First-principles data

We ran r2SCAN+rVV10 on HoPS₄ (holmium thiophosphate) [I4₁/acd] (remark: 4f levels left out) and found that its calculated least direct gap is 2.59 eV.
When CdSb2Po2I4 [P3m1] is calculated with HSE06+D3, the formation energy is -0.3 eV per atom.
We ran r2SCAN+D4 on AgC₄N₃ (silver tricyanomethanide) [Ima2] and found that its density-of-states mass of the electrons is 12.79 mₑ, its electrons' least distance to the next band, among the states near their edge is 0.00 eV, its electron mass in the lightest direction is 3.97 mₑ, its electron mass in the heaviest direction is 24.02 mₑ, its electrons' distance to the next band at their edge is 0.23 eV and its density-of-states mass of the holes is 6.12 mₑ.
When AlPtIrLi [F4̄3m] is calculated with r²SCAN, the phonon-limited resistivity at 300 K along the best direction in r2SCAN is 2.33 μΩ cm, the ratio of the highest to the lowest resistivity by direction in r2SCAN is 1, the phonon-limited resistivity at 77 K by Ziman's formula in r2SCAN is 0.37 μΩ cm, the rise of the phonon-limited resistivity with temperature at 300 K in r2SCAN is 0.38 % per K, the Drude lifetime of the electrons at 300 K in r2SCAN is 37.6 fs and the plasma energy in r2SCAN is 7.47 eV.